Crystal & Space group & System & Functional & Remark & Result & lab value \\
\hline
tetragonal LiAlF$_{4}$ & I$\bar{4}$m2 & - & r²SCAN & - & energy of formation -3.6 eV/atom & - \\
cubic HfPdGe & F$\bar{4}$3m & - & r2SCAN+rVV10 & - & calculated band gap 0.7 eV & - \\
rhombohedral Ba$_{2}$HoBiO$_{6}$ & R$\bar{3}$ & - & r²SCAN & 4f moments left out & net moment 0.0 μB/atom & - \\
orthorhombic Pd$_{3}$Zn$_{4}$ & Immm & - & r2SCAN+rVV10 & - & energy of formation -0.5 eV/atom & - \\
hexagonal Au$_{3}$Cd & P6$_{3}$/mmc & - & r²SCAN & - & density 16.21 g/cm³; energy above competing phases -8 meV/atom; cohesive energy 2.99 eV/atom; states at Fermi level 0.25 per eV per atom & - \\
rhombohedral Rb$_{3}$NaPb$_{4}$O$_{6}$ & R3 & - & r²SCAN & - & volume 23 Å³/atom & - \\
LiAlGeO4 & R3 & - & r²SCAN & - & electronic permittivity 2.68 & - \\
orthorhombic ThSbTe & Immm & - & r2SCAN+D4 & - & volume 33 Å³/atom & - \\
rhombohedral CaLuTe$_{2}$ & R$\bar{3}$m & - & r2SCAN+rVV10 & - & energy of formation -1.6 eV/atom & - \\
tetragonal LaRe$_{5}$Ge$_{3}$ & P4/mmm & element: Ge & a learned potential, harmonic, on a structure that the potential relaxed and DFT didn't & - & lowest optical phonon at Γ (negative if imaginary) by a learned potential -108 cm⁻¹; highest phonon at Γ without the LO shift by a learned potential 249 cm⁻¹; lowest phonon among the waves that double the cell (negative if imaginary) by a learned potential -117 cm⁻¹; most imaginary phonon (negative, or 0 if there is none) by a learned potential -117 cm⁻¹; top of the phonon spectrum by a learned potential 267 cm⁻¹ & - \\
cubic PdSe$_{2}$ & - & - & r2SCAN+rVV10, from the optical spectrum & - & plasma energy of the free electrons 3.53 eV & - \\
cubic Ba$_{2}$BiPtO$_{6}$ & Fm$\bar{3}$m & - & GGA-PBEsol & - & volume 15 Å³/atom & - \\
orthorhombic ZrCoAl & Cmcm & - & GGA-PBE & - & energy of formation -0.5 eV/atom & - \\
rhombohedral KZr$_{2}$(AsO$_{4}$)$_{3}$ & R$\bar{3}$c & - & r2SCAN+rVV10 & - & volume 16 Å³/atom & - \\
orthorhombic KSmHf$_{2}$O$_{6}$ & Pmn2$_{1}$ & - & r²SCAN & - & energy of formation -3.5 eV/atom & - \\
orthorhombic LiBiSb$_{2}$ & Cmmm & - & r2SCAN+rVV10 & - & volume 26 Å³/atom & - \\
hexagonal VNiSn & P6$_{3}$/mmc & - & r²SCAN & - & density 8.32 g/cm³; energy above competing phases 11 meV/atom; cohesive energy 4.38 eV/atom; states at Fermi level 0.68 per eV per atom & - \\
monoclinic PbSnI$_{4}$ & P2/m & - & r²SCAN & - & hole mass in the heaviest direction 1.48 mₑ; holes' distance to the next band at their edge 1.03 eV; electrons' least distance to the next band, among the states near their edge 0.62 eV; holes' least distance to the next band, among the states near their edge 0.46 eV; distance from the electrons' edge to the other spin's 0.00 eV; distance from the holes' edge to the other spin's 0.00 eV & - \\
orthorhombic PbLuCuSe$_{3}$ & Cmcm & - & r²SCAN & - & calculated band gap 1.3 eV & - \\
tetragonal RbAlSn & P4/nmm & - & r²SCAN & - & net moment 0.0 μB/atom & - \\
rhombohedral TlBiO$_{2}$ & R$\bar{3}$m & - & r²SCAN & - & energy of formation -0.9 eV/atom & - \\
tetragonal CsHgO & I4/mmm & - & r2SCAN+rVV10 & - & volume 31 Å³/atom & - \\
cubic Ba$_{2}$AlTaO$_{6}$ & Fm$\bar{3}$m & - & HSE & - & calculated band gap 5.2 eV & - \\
rhombohedral Ca$_{2}$IrSiI & R3m & - & r²SCAN & - & volume 26 Å³/atom & - \\
trigonal Ho$_{2}$O$_{2}$(CN$_{2}$) & P$\bar{3}$m1 & - & r²SCAN & - & bulk modulus 138 GPa & - \\
La4Si3 & I-43d & - & r²SCAN & - & volume 29 Å³/atom & - \\
tetragonal ThCu$_{2}$Sn$_{2}$ & P4/nmm & - & r²SCAN & - & energy of formation -0.4 eV/atom & - \\
rhombohedral LiMg$_{4}$BiSb$_{2}$ & R$\bar{3}$m & - & r²SCAN & - & density 4.44 g/cm³; energy above competing phases 22 meV/atom; cohesive energy 2.48 eV/atom & - \\
FeNiPt2 & P4/mmm & - & r²SCAN & - & density 15.49 g/cm³; energy above competing phases -25 meV/atom; cohesive energy 5.47 eV/atom; states at Fermi level 0.54 per eV per atom & density = 15.39 g/cm³ (ferronickelplatinum) \\
stannite Ag2CdGeSe4 & I-42m & - & r2SCAN+rVV10 & - & density 5.72 g/cm³; cohesive energy 3.15 eV/atom & - \\
trigonal Pd$_{3}$CuAl$_{6}$ & P$\bar{3}$m1 & - & r²SCAN & - & density 5.76 g/cm³; energy above competing phases 41 meV/atom; cohesive energy 4.40 eV/atom; states at Fermi level 0.27 per eV per atom & - \\
tetragonal In$_{2}$GaAlP$_{4}$ & I$\bar{4}$2m & - & DD-RSH-CAM with spin-orbit coupling & - & calculated excess of the least direct gap over the band gap by DD-RSH-CAM 0.00 eV & - \\